SnSi3CGe3 [P3m1] / DFT-PBEsol / density of states N(E) averaged over approximately E_F ± 0.2 eV 0.064 states/eV per atom
Cr4BC [I422] / LDA (VWN) / calculated electronic band gap 0.0 eV